formula; space group; case; functional; remark; energy of defect formation with the Fermi level at the gap centre [eV]
CFLaN2; No. 63; F self-interstitial, in equilibrium with the phases into which the crystal would decompose; r2SCAN with HSE06 band edges; -; 3.62
H10N6P2S; No. 14; S vacancy, in equilibrium with the phases into which the crystal would decompose; r2SCAN+rVV10 with HSE06 band edges; -; 1.25
AlCdSbTe; No. 160; Cd-site Pm, in the growth that favours it most; r2SCAN+rVV10 with HSE06 band edges; further charges may be stable; 1.94
SrBiO3; P21/c; Cl on O's site, site 4e at 0.34 0.04 0.24, in equilibrium with the phases into which the crystal would decompose; r2SCAN with HSE06 band edges; further charges may be stable; 2.52